First-principles data

SCAN gives orthorhombic AuTe2I (Pmma, no. 51) (ε = -2.4% along [010], all other strain components zero) (remark: doubtful) an electronic DOS in a window of about ±0.2 eV centered on the Fermi energy of 0.067 states/eV per atom.

DFT-PBE gives TaVH (Cm) (+1.5% biaxial strain in the (001) plane) an electronic DOS in a window of about ±0.2 eV centered on the Fermi energy of 0.593 states/eV per atom and an avg. Fermi velocity vF of 4.681 10⁵ m/s.

vdW-DF-cx predicts that orthorhombic Ag5CdSn2 (Pmm2, no. 25) (ε = +2% along [100], all other strain components zero) has an electronic DOS in a window of about ±0.2 eV centered on the Fermi energy of 0.272 states/eV per atom, an E_strain of 3.466 meV/atom and an axial stress under uniaxial loading (tensile positive) of 2.504 GPa.

DFT-PBEsol gives Fe3Co2O5 (R-3m) (-0.5% uniaxial strain along [0001]) (remark: doubtful) an electronic DOS in a window of about ±0.2 eV centered on the Fermi energy of 0.847 states/eV per atom and a spin polarization near the Fermi level of -86.46 %.

revPBE gives rhombohedral ZrWTi2C4 (R-3m, no. 166) an electronic DOS in a window of about ±0.2 eV centered on the Fermi energy of 0.272 states/eV per atom.

DFT (LDA) predicts that monoclinic ordered Al2Se1.5Te1.5 (P2/m, no. 10) ((001)-plane biaxial strain: -0.5%) has an electronic DOS in a window of about ±0.2 eV centered on the Fermi energy of 0.179 states/eV per atom.

DFT-PBEsol gives orthorhombic Ag2CuSn (Pmm2, no. 25) (uniaxial strain ∥ [001]: -0.5%) an electronic DOS in a window of about ±0.2 eV centered on the Fermi energy of 0.264 states/eV per atom, an E_strain of 0.107 meV/atom and an axial stress under uniaxial loading (tensile positive) of -0.354 GPa.

DFT-PBEsol gives rhombohedral ordered CdSe0.5Te0.5 (R-3m, no. 166) an electronic DOS in a window of about ±0.2 eV centered on the Fermi energy of 0.324 states/eV per atom and an avg. Fermi velocity vF of 4.565 10⁵ m/s.

DFT-PBEsol gives a sheet of MoReS4 an electronic DOS in a window of about ±0.2 eV centered on the Fermi energy of 0.511 states/eV per atom.

PW91 predicts that orthorhombic Au3Ag2In2Sn2 (Imm2, no. 44) (-2.25% biaxial strain parallel to (100), zero out-of-plane strain) has an electronic DOS in a window of about ±0.2 eV centered on the Fermi energy of 0.339 states/eV per atom.

DFT-PBEsol gives rhombohedral Fe2Co2Pt (R3m, no. 160) an electronic DOS in a window of about ±0.2 eV centered on the Fermi energy of 1.119 states/eV per atom, a spin polarization near the Fermi level of -69.86 % and a largest atomic spin magnetic moment of 2.698 μ_B.

DFT-PBE gives ZrVMo2Si4 (Pmm2) (on the lattice of ZrTiMo2Si4) an electronic DOS in a window of about ±0.2 eV centered on the Fermi energy of 0.603 states/eV per atom.